Q: What does r2SCAN+rVV10 give for Ce(CO3)(OH)2 [P21, monoclinic]?
A: The net magnetic moment μ is 0.00 μB per atom.